Simulation summary

An O atom (bonded to 2 In and 1 Zn at 2.00 to 2.18 Å) in amorphous InGaZnO4 of low density (5.24 g/cm³) (defect-free, quenched sample 2) was studied in r2SCAN with semicore states (remark: such values missed their lab check; a learned potential made the glass), where its ¹⁷O NMR quadrupolar coupling parameter C_Q equals 5.67 MHz.